orthorhombic La₃Zn₈In₃ (Immm) / r2SCAN / mean Bader basin volume (La) 23.2 Å³ / mean Bader basin volume (Zn) 19.1 Å³ / mean Bader basin volume (In) 25.4 Å³
monoclinic Y₄W₂Ge₃C₃ (C2/c) / r2SCAN / resistivity times mean free path along worst axis 38.0 ×10⁻¹⁶ Ω m²
tetragonal PdAuBi (I4mm) / r2SCAN / interband ε2 (0.5 eV) 32 / interband ε2 (0.75 eV) 31 / interband ε2 (1 eV) 29 / interband ε2 (1.25 eV) 24 / interband ε2 (1.5 eV) 19 / interband ε2 (2 eV) 20
HfCoB3 (Cmcm) / r2SCAN / formation energy -0.66 eV/atom
tetragonal ScAlSi₂ (I-4m2) / r2SCAN / states at the Fermi level 0.36 per eV per atom
monoclinic CrPaO₅ (C2) / r2SCAN / electron density of states mass 4.6 m_e / effective density of conduction states at 300 K 2.4e+20 per cm³ / distance to the next conduction band of its spin 0.00 eV / hole mass 5.2 m_e / hole density of states mass 7.3 m_e / effective density of valence states at 300 K 5e+20 per cm³
tetragonal Ba₃Tb₂O₅Cl₂ (I4/mmm) / r2SCAN / electron effective mass 0.70 m_e
monoclinic Rb₃Nd₂PmS₆ (C2/m) / r²SCAN+rVV10 / electron density of states mass 1.4 m_e / effective density of conduction states at 300 K 4e+19 per cm³ / distance to the next conduction band 0.45 eV / hole mass 0.98 m_e / hole density of states mass 1.8 m_e / effective density of valence states at 300 K 6.1e+19 per cm³
SrCu2O3 (Cmmm) / r2SCAN / distance to the next valence band of its spin 0.00 eV
cubic Sc₃GaN (Pm-3m) / r2SCAN (remark: metallic, and in good metals electrons carry most of the heat) / electronic thermal conductivity by Wiedemann Franz at 300 K 33 W/(m K) / bulk over shear modulus 1.25 / longitudinal sound speed 7.51 km/s / transverse sound speed 4.67 km/s / mean sound speed 5.15 km/s / Debye temperature 600 K / minimum lattice thermal conductivity 1.4 W/(m K)
tetragonal Ba₅In₂Bi (I4/mcm) / r2SCAN / states at the Fermi level per eV per atom of its element (Ba 5d) 0.47 / states at the Fermi level per eV per atom of its element (In 5s) 0.022 / states at the Fermi level per eV per atom of its element (In 5p) 0.63 / states at the Fermi level per eV per atom of its element (Bi 6s) 0.004 / states at the Fermi level per eV per atom of its element (Bi 6p) 0.062
Ba3Pd8Pt (R-3m) / r2SCAN / mean Bader charge (Ba) 1.23 e / mean Bader charge (Pd) -0.36 e / mean Bader charge (Pt) -0.79 e
orthorhombic BiCu₃S₄ (Pmn2₁) / r2SCAN / plasma frequency 2.14 eV / rms Fermi velocity 2.13 ×10⁵ m/s / resistivity times mean free path 25.5 ×10⁻¹⁶ Ω m² / lowest plasma frequency 1.90 eV / highest plasma frequency 2.55 eV / resistivity times mean free path along best axis 18.7 ×10⁻¹⁶ Ω m²
rhombohedral ordered Hf₀.₂₅Zr₀.₇₅V₂ (R3m) / r2SCAN / magnetic moment 0.27 μB/atom
monoclinic Cs₂YbP₂O₇ (Cm) / r2SCAN / nearest neighbours (P–O) 1.51 Å / nearest neighbours (Yb–O) 2.35 Å / nearest neighbours (Cs–O) 3.05 Å
hexagonal potassium cobalt formate (KCo(HCO₂)₃) (P6₃22) / r²SCAN+U / formation energy -1.21 eV/atom